First-principles data

compound; symmetry; case; method; remark; E_b (Marcus), electron capture, q = +1 [eV]
alpha-quartz SiO2; P3221; Al on Si's site next to a vacancy of O, net spin 0 μB at charge +1 and 1 μB at charge 0, in a metastable form at charge +1; r²SCAN; "it has rearranged away from the named sites; one charge is never the lowest (negative U); other motions may carry the capture; the carrier changes its orbital on the way; one vibration describes it poorly; such barriers missed their lab check, and real ones can be far lower"; 0.09